Computed values

| Compound | Symmetry | Functional | Result |
|---|---|---|---|
| HfZn$_3$ intermetallic | No. 225 | r²SCAN | N(E) within ~0.2 eV of E$_F$ 0.260 states/eV per atom; ⟨v$_F$⟩ 6.178 10⁵ m/s; arithmetic mean of the Voigt and Reuss shear moduli 33.06 GPa; modulus of elasticity (Hill average) 90.24 GPa; directionally averaged bare plasma frequency 4.649 eV; direction-averaged resistivity scaling figure of merit (ρ$_{0λ}$) 16.85 10⁻¹⁶ Ω m² |
| ScAu intermetallic | No. 221 | r²SCAN | N(E) within ~0.2 eV of E$_F$ 0.614 states/eV per atom; ⟨v$_F$⟩ 6.151 10⁵ m/s |